Calculated properties

Calculations on gaseous AlMe(NH2) (name: amido(methyl)aluminium) with ωB97X-D3(BJ) yield a zero-point energy of 1.651 eV, a lowest harmonic wavenumber of 36 cm-1 and a highest harmonic wavenumber of 3689 cm-1.
With ωB97M-V/C-PCM//B3LYP-D4, we obtain for Si-C bond breaking in the Si(CH2SiH3)F2-CH2SiH3 model cluster for SiC or SiCO (etch species: HF2⁻, solvent: water) (3 extra explicit H2O, [etchant] = 1 M, associative pathway) (remark: this method missed its lab check; the change with temperature is unreliable) a log10 of the Eyring rate per bond in s⁻¹ (80 °C, 1 mol/L of etchant) of -10.5.
With r²SCAN + transition-state theory with r²SCAN vibrations, we obtain for HfAl (space group Cmcm) (stoichiometric compound) (remark: this method missed its lab check on diffusion in compounds; a lower path may exist) a Arrhenius activation energy at 300 °C of the net-transport (not tracer) diffusivity of Hf (along a) of 4.81 eV, a log10 of the net-transport (not tracer) diffusivity of Hf in cm²/s at 100 °C (along a) of -64.8, a log10 of the net-transport (not tracer) diffusivity of Hf in cm²/s at 300 °C (along a) of -42.1, a log10 of the net-transport (not tracer) diffusivity of Hf in cm²/s at 400 °C (along a) of -35.8, a prefactor of the net-transport (not tracer) diffusivity of Hf (along a) of 1 cm²/s and an activation volume of the net-transport (not tracer) diffusivity of Hf (along a) of 0.80 atomic volumes.
With r²SCAN+rVV10//rev-vdW-DF2, we obtain for CH2CH* → CH2* + CH* on Si-terminated C54-TiSi2(111) (remark: not checked against measurements) a reaction energy (each species adsorbed separately) of 0.24 eV.
With PBE0-D3(BJ)//ωB97X-D3(BJ), we obtain for gaseous RuCl2(CO) (name: carbonyldichlororuthenium) (remark: not checked against measurements) a vertical ionization energy of 9.41 eV, a vertical electron affinity of 2.90 eV, an adiabatic electron affinity of 3.07 eV and an anion vertical detachment energy of 3.19 eV.
With LAK on r²SCAN geometries, we obtain for an O atom (bonded to 2 Ga and 1 Zn; 3.34 Å from the defect) at an O vacancy (charge 0; the missing O was bonded to 1 Ga and 3 Zn; nearest metals Zn at 1.7 Å, Ga at 1.8 Å, Zn at 2.2 Å, Zn at 3.3 Å and Zn at 3.5 Å) in underdense amorphous InGaZnO4 of density 5.53 g/cm³ (remark: such values missed their lab check; a learned potential made the glass) a quadrupole coupling C_Q of ¹⁷O of 5.17 MHz.
With transition-state theory on HSE06-D3(BJ)//r²SCAN+rVV10, we obtain for the reaction [C5H7O2]* + MoCl5 → Cl* + [C5H7O2]MoCl4* at a full inhibitor layer of acetylacetone (enol) (bound by Hacac + OH* → C5H7O2* + H2O; 3.1 per nm²) on amorphous Ta2O5 with 4.7 OH per nm² (1.27 nm² cell, gas at 10 Pa) (remark: not checked against measurements; a higher saddle may lie on the way; an unconfirmed saddle; one patch of a glass that a learned potential made; the slab has a lower form; with estimated vibrations) a log10 of the rate constant of the reaction from the adsorbed state in s⁻¹ (400 °C) of 1.9.
Calculations on a Cd_{Si} center in beta-trisilicon tetranitride (ground-state configuration in each charge state) with DFT-HSE06 (remark: not checked against measurements) yield a transition level above valence band (-1/-2) of 1.45 eV, a pressure coefficient of the transition level's height above the valence band (-1/-2) of 3 meV/GPa and a pressure coefficient of the transition level's depth below the conduction band (-1/-2) of 11 meV/GPa.